Ti2TaNbRu4 [P4/mmm] by PBE (remark: doubtful) => density of states within about 0.4 eV of the Fermi level 0.798 states/eV per atom